DFT results

The reaction HfCl4 → HfCl3* + Cl* at a full inhibitor layer of aniline (bound by aniline → C6H6N* + ½ H2; 3.4 per nm²) on bare WC(0001), ending in W (0.88 nm² cell) was studied in r²SCAN+rVV10 (remark: not checked against measurements; the inhibitors move aside, over an unknown barrier; the layer has a lower form), where its transition-state energy relative to the separated reactants equals 0.16 eV, its activation energy from the adsorbed state equals 1.12 eV and its reaction energy before product desorption, relative to the separated reactants equals -2.05 eV. Within rev-vdW-DF2//r²SCAN+rVV10, the reaction [C6H6N]* + Ta(NtBu)(NMe2)3 → NMe2* + [C6H6N]Ta(NtBu)(NMe2)2 (Ta(NtBu)(NMe2)3 = (tert-butylimido)tris(dimethylamido)tantalum) at a full inhibitor layer of aniline (bound by aniline → C6H6N* + ½ H2; 5.4 per nm²), less one molecule per cell, on Cu (111), bare (1.48 nm² supercell) (remark: not checked against measurements; a surface atom is drawn up, over an unknown barrier) is found to have a reaction energy before product desorption, relative to the separated reactants of 0.57 eV and an overall energy change of reaction from isolated reactants to isolated products of 1.76 eV. Tris(acetylacetonato)ruthenium adsorbed on a-Al₂O₃ (7.2 OH/nm²) (2.22 nm² surface unit cell, gas-phase pressure of 10 Pa) was studied in transition-state theory on r²SCAN+rVV10 (remark: not checked against measurements; a lower, reacted state exists; one patch of a glass that a learned potential made; the slab has a lower form), where its log₁₀ of the equilibrium fractional surface coverage of the undissociated molecule at 250 °C, reactions excluded equals -3.3. Bis(N,N'-diisopropylacetamidinato)cobalt adsorbed on a full inhibitor layer of (dimethylamino)trimethylsilane (bound by SiMe3(NMe2) + H* → SiC3H9* + C2H7N; 2.8 per nm²) on a-SiO₂ (4.1 OH/nm²) (1.45 nm² supercell) was studied in transition-state theory on r²SCAN+rVV10 (remark: not checked against measurements; one patch of a glass that a learned potential made; the slab has a lower form; with estimated vibrations), where its log10 of the rate constant for non-dissociative desorption in s⁻¹ at 150 °C equals 11.7.